tetragonal Y₂InSn₂ in P4/mbm
functional: r2SCAN meta-GGA
a: 7.811 angstrom
lattice parameter c: 4.420 angstrom

rhombohedral nickel subsulfide (Ni₃S₂) in R32, (0001) slab, film thickness 4.7 Å
functional: r2SCAN+rVV10
workfunction: 5.42 eV

tetragonal KAg₂SbSe₄(1 0 0) in I4̄2m, film thickness 7.0 Å
functional: HSE06 hybrid DFT
remark: doubtful: the cells may differ in a second way, such as a distortion that only some of them made, so their differences needn't come from the stated change
γ_surf: 0.12 J/m^2

YCo2AlC in Cmcm
functional: DFT (PBEsol)
remark: without LO-TO splitting
highest-frequency Γ mode without LO–TO splitting: 924 cm⁻¹

NiAgZn₄, thin film exposing the (100) face, thickness ≈ 13 Å, indexed as {001} in the underlying tetragonal cell
functional: DFT (PBEsol)
a: 2.861 angstrom
unit-cell parameter b: 6.601 angstrom
mean distance to the closest neighbouring atom: 2.499 angstrom
out-of-plane distance between the outermost atoms: 11.03 angstrom

orthorhombic RbAgH₂Br₄ in I222
functional: HLE16
remark: doubtful
directionally averaged hole effective mass (harmonic mean): 2.806 m₀

Sr3Nb2O7 in I4/mmm, Ta substituting for Nb, 1 in 4
functional: optB88-vdW
remark: doubtful: it includes the strain energy of another functional's geometry
energy of substitution: -0.32 eV

monoclinic Rh₃Pt₄Pd in C2/m
functional: OFR2
density of states within about 0.4 eV of the Fermi energy: 1.609 states/eV per atom